Crystal	Symmetry	Method	Result
rock-salt lanthanum monosulfide	-	DFT (r2SCAN)	ρph(300 K) along the best-conducting direction (r2SCAN) 17.22 μΩ·cm
AcAg	Pm-3m	DFT (r2SCAN)	ρph(300 K) along the best-conducting direction (r2SCAN) 17.71 μΩ·cm
HfGeS	P4/nmm	DFT (r2SCAN)	ρph(300 K) along the best-conducting direction (r2SCAN) 14.84 μΩ·cm
Ir2CaSi2	I4/mmm	DFT (r2SCAN)	ρph(300 K) along the best-conducting direction (r2SCAN) 8.82 μΩ·cm; resistivity anisotropy ρ_max/ρ_min (r2SCAN) 1.5; phonon contribution to the resistivity at 77 K (Ziman formula, r2SCAN meta-GGA) 1.38 μΩ·cm; phonon-limited temperature coefficient of resistivity α (r2SCAN, 300 K) 0.396 % per K; Drude relaxation time at 300 K (r2SCAN) 20.7 fs; plasma energy ħω_p (r2SCAN) 4.56 eV
Zr2SiAs3	P-4m2	DFT (r2SCAN)	ρph(300 K) along the best-conducting direction (r2SCAN) 22.57 μΩ·cm; resistivity anisotropy ρ_max/ρ_min (r2SCAN) 6.56; phonon contribution to the resistivity at 77 K (Ziman formula, r2SCAN meta-GGA) 4.36 μΩ·cm; phonon-limited temperature coefficient of resistivity α (r2SCAN, 300 K) 0.371 % per K; Drude transport lifetime τtr at T = 300 K 10.7 fs; plasma energy ħω_p (r2SCAN) 3.80 eV
ThSbAs	I4/mmm	DFT (r2SCAN)	ρph(300 K) along the best-conducting direction (r2SCAN) 14.71 μΩ·cm; resistivity anisotropy ρ_max/ρ_min (r2SCAN) 1.74; phonon contribution to the resistivity at 77 K (Ziman formula, r2SCAN meta-GGA) 3.26 μΩ·cm; phonon-limited temperature coefficient of resistivity α (r2SCAN, 300 K) 0.35 % per K; Drude transport lifetime τtr at T = 300 K 11.3 fs; plasma energy ħω_p (r2SCAN) 5.02 eV
PdLi3H3	P4/mmm	DFT (r2SCAN)	ρph(300 K) along the best-conducting direction (r2SCAN) 10.90 μΩ·cm; resistivity anisotropy ρ_max/ρ_min (r2SCAN) 100.16; phonon contribution to the resistivity at 77 K (Ziman formula, r2SCAN meta-GGA) 1.10 μΩ·cm; temperature coefficient of resistivity (TCR) due to electron-phonon scattering at 300 K 0.583 % per K; Drude relaxation time at 300 K (r2SCAN) 48.2 fs; plasma energy ħω_p (r2SCAN) 2.50 eV
TcZrSb	I4/mmm	DFT (r2SCAN)	ρph(300 K) along the best-conducting direction (r2SCAN) 39.62 μΩ·cm; resistivity anisotropy ρ_max/ρ_min (r2SCAN) 3.12; phonon contribution to the resistivity at 77 K (Ziman formula, r2SCAN meta-GGA) 7.83 μΩ·cm; phonon-limited temperature coefficient of resistivity α (r2SCAN, 300 K) 0.362 % per K; Drude relaxation time at 300 K (r2SCAN) 7.1 fs; plasma energy ħω_p (r2SCAN) 3.67 eV
Sc2AsCl2	P-3m1	DFT (r2SCAN)	ρph(300 K) along the best-conducting direction (r2SCAN) 21.66 μΩ·cm
Cd3MgCa2	P63/mmc	DFT (r2SCAN)	ρph(300 K) along the best-conducting direction (r2SCAN) 16.47 μΩ·cm; resistivity anisotropy ρ_max/ρ_min (r2SCAN) 1.17; phonon contribution to the resistivity at 77 K (Ziman formula, r2SCAN meta-GGA) 3.36 μΩ·cm; phonon-limited temperature coefficient of resistivity α (r2SCAN, 300 K) 0.35 % per K; Drude transport lifetime τtr at T = 300 K 14.4 fs; plasma energy ħω_p (r2SCAN) 4.43 eV
Pd2Sr2Li	Immm	DFT (r2SCAN)	ρph(300 K) along the best-conducting direction (r2SCAN) 7.29 μΩ·cm; resistivity anisotropy ρ_max/ρ_min (r2SCAN) 2.14; electron-phonon resistivity at 77 K in the Ziman approximation 2.25 μΩ·cm; phonon-limited temperature coefficient of resistivity α (r2SCAN, 300 K) 0.351 % per K; Drude relaxation time at 300 K (r2SCAN) 22.7 fs; plasma energy ħω_p (r2SCAN) 4.39 eV
Cu2Ca2K	P-6m2	DFT (r2SCAN)	ρph(300 K) along the best-conducting direction (r2SCAN) 6.52 μΩ·cm; resistivity anisotropy ρ_max/ρ_min (r2SCAN) 1.45; phonon contribution to the resistivity at 77 K (Ziman formula, r2SCAN meta-GGA) 1.36 μΩ·cm; phonon-limited temperature coefficient of resistivity α (r2SCAN, 300 K) 0.35 % per K; Drude relaxation time at 300 K (r2SCAN) 34.2 fs; plasma energy ħω_p (r2SCAN) 4.44 eV
BeRuSc2	P4/mmm	DFT (r2SCAN)	ρph(300 K) along the best-conducting direction (r2SCAN) 17.06 μΩ·cm; resistivity anisotropy ρ_max/ρ_min (r2SCAN) 1; phonon contribution to the resistivity at 77 K (Ziman formula, r2SCAN meta-GGA) 2.06 μΩ·cm; phonon-limited temperature coefficient of resistivity α (r2SCAN, 300 K) 0.388 % per K; Drude relaxation time at 300 K (r2SCAN) 9.3 fs; plasma energy ħω_p (r2SCAN) 5.55 eV
Pt2Ga3	P-3m1	DFT (r2SCAN)	ρph(300 K) along the best-conducting direction (r2SCAN) 18.18 μΩ·cm
LiRh2Sn	Fm-3m	DFT (r2SCAN)	ρph(300 K) along the best-conducting direction (r2SCAN) 3.94 μΩ·cm; resistivity anisotropy ρ_max/ρ_min (r2SCAN) 1; phonon contribution to the resistivity at 77 K (Ziman formula, r2SCAN meta-GGA) 0.62 μΩ·cm; phonon-limited temperature coefficient of resistivity α (r2SCAN, 300 K) 0.37 % per K; Drude relaxation time at 300 K (r2SCAN) 36.9 fs; plasma energy ħω_p (r2SCAN) 5.80 eV
AlNb2Sb3	P-4m2	DFT (r2SCAN)	ρph(300 K) along the best-conducting direction (r2SCAN) 33.95 μΩ·cm; resistivity anisotropy ρ_max/ρ_min (r2SCAN) 1.81; phonon contribution to the resistivity at 77 K (Ziman formula, r2SCAN meta-GGA) 5.80 μΩ·cm; phonon-limited temperature coefficient of resistivity α (r2SCAN, 300 K) 0.367 % per K; Drude relaxation time at 300 K (r2SCAN) 38.1 fs; plasma energy ħω_p (r2SCAN) 1.79 eV
AlTcZr2	P4/mmm	DFT (r2SCAN)	ρph(300 K) along the best-conducting direction (r2SCAN) 22.13 μΩ·cm
InZnNi3S2	R-3m	DFT (r2SCAN)	ρph(300 K) along the best-conducting direction (r2SCAN) 14.48 μΩ·cm; resistivity anisotropy ρ_max/ρ_min (r2SCAN) 2.03; phonon contribution to the resistivity at 77 K (Ziman formula, r2SCAN meta-GGA) 2.77 μΩ·cm; phonon-limited temperature coefficient of resistivity α (r2SCAN, 300 K) 0.372 % per K; Drude transport lifetime τtr at T = 300 K 19.6 fs; plasma energy ħω_p (r2SCAN) 3.79 eV
MoSi2-type CuZr2	-	DFT (r2SCAN)	ρph(300 K) along the best-conducting direction (r2SCAN) 31.67 μΩ·cm; resistivity anisotropy ρ_max/ρ_min (r2SCAN) 1.31; phonon contribution to the resistivity at 77 K (Ziman formula, r2SCAN meta-GGA) 6.83 μΩ·cm; phonon-limited temperature coefficient of resistivity α (r2SCAN, 300 K) 0.35 % per K; Drude relaxation time at 300 K (r2SCAN) 9.7 fs; plasma energy ħω_p (r2SCAN) 3.83 eV
Be2Sc3Si2As	P-6m2	DFT (r2SCAN)	ρph(300 K) along the best-conducting direction (r2SCAN) 18.50 μΩ·cm; resistivity anisotropy ρ_max/ρ_min (r2SCAN) 3.12; phonon contribution to the resistivity at 77 K (Ziman formula, r2SCAN meta-GGA) 1.85 μΩ·cm; temperature coefficient of resistivity (TCR) due to electron-phonon scattering at 300 K 0.42 % per K; Drude relaxation time at 300 K (r2SCAN) 25.6 fs; plasma energy ħω_p (r2SCAN) 2.83 eV
La3TlN	Pm-3m	DFT (r2SCAN)	ρph(300 K) along the best-conducting direction (r2SCAN) 42.00 μΩ·cm; resistivity anisotropy ρ_max/ρ_min (r2SCAN) 1; phonon contribution to the resistivity at 77 K (Ziman formula, r2SCAN meta-GGA) 7.27 μΩ·cm; phonon-limited temperature coefficient of resistivity α (r2SCAN, 300 K) 0.365 % per K; Drude relaxation time at 300 K (r2SCAN) 12.3 fs; plasma energy ħω_p (r2SCAN) 3.08 eV
CoThSi3	I4mm	DFT (r2SCAN)	ρph(300 K) along the best-conducting direction (r2SCAN) 20.03 μΩ·cm; resistivity anisotropy ρ_max/ρ_min (r2SCAN) 2.54; phonon contribution to the resistivity at 77 K (Ziman formula, r2SCAN meta-GGA) 2.90 μΩ·cm; phonon-limited temperature coefficient of resistivity α (r2SCAN, 300 K) 0.395 % per K; Drude relaxation time at 300 K (r2SCAN) 13.9 fs; plasma energy ħω_p (r2SCAN) 3.75 eV